DFT results

With r2SCAN meta-GGA, we obtain for the W_Hf defect in monoclinic HfO2 (P21/c, monoclinic) (net spin 2 μB at charge -2 and 1 μB at charge -3, in a metastable form at charge -2) (remark: one charge is never the lowest (negative U); the same atoms are lower as another defect; the host also self-traps holes; such energies were too low in their lab check) a vertical transition energy for radiative hole capture, initial charge state -3 of 3.19 eV.
With r2SCAN meta-GGA, we obtain for the Se_O defect in α-quartz SiO2 (net spin 2 μB at charge +2 and 1 μB at charge +1, in a metastable form at charge +1) (remark: the spin is unsure; such energies were too low in their lab check) a vertical emission energy for radiative electron capture at charge state +2 of 4.76 eV and a vertical excitation energy from the VBM to the defect level, initial charge state +2 of 1.84 eV.
Calculations on the Ga_Si–V_C center in 4H-SiC (on the hexagonal site of Si and the quasi-cubic site of C, net spin 1 μB at charge 0 and 0 μB at charge -1, in a metastable form at charge 0) with DD-r2SCAN (remark: a lower electronic state was found; such values missed their lab check) yield a vertical emission energy for radiative electron capture at charge state 0 of 0.22 eV, a vertical optical ionization energy, electron to the conduction band, initial charge state -1 of 1.50 eV, a vertical transition energy for radiative hole capture, initial charge state -1 of 2.00 eV and a vertical excitation energy from the VBM to the defect level, initial charge state 0 of 3.28 eV.
With DD-r2SCAN, we obtain for the Sc_i defect in diamond cubic Si (Fd-3m, cubic) (net spin 0 μB at charge +3 and 1 μB at charge +2) (remark: such values missed their lab check) a vertical emission energy for radiative electron capture at charge state +3 of 1.02 eV, a vertical optical ionization energy, electron to the conduction band, initial charge state +2 of 1.13 eV and a vertical excitation energy from the VBM to the defect level, initial charge state +3 of 0.13 eV.